With DFT-r2SCAN, we obtain for Rb<sub>2</sub>SnBr<sub>5</sub>Cl [I4mm] a calculated density of 3.955 g/cm^3, a mean nearest-neighbour distance of 2.839 Å, a lattice parameter a of 7.573 Å, a unit cell dimension c of 10.61 Å, a mean nearest-neighbour (NN) separation for bromine of 2.619 Å and a mean nearest-neighbour (NN) separation for chlorine of 2.460 Å.
With DFT-r2SCAN, we obtain for YScNb3C4 [Cm] a calculated density of 6.258 g/cm^3, a mean nearest-neighbour distance of 2.192 Å, a lattice parameter a of 10.66 Å, a lattice parameter b of 3.209 Å, a unit cell dimension c of 8.092 Å and an interaxial angle β in the conventional cell of 118.0 deg.